Simulation summary

Crystal & System & Functional & Remark & Energetically favored charge state with the Fermi level at the top of the valence band of amorphous Si3N4 [e] & Stable charge state with the Fermi level at the conduction band minimum of a-Si3N4 [e] \\
\hline
near-interfacial N_i defect in a SiO2/Si3N4 stack & 3.1 Å into the amorphous Si3N4 from interface 1, bonded to 1 N + 2 Si at charge +1, bonded to 3 Si at charge -3 & r²SCAN & one site in one model; shallow levels aren't counted & 1 & -3 \\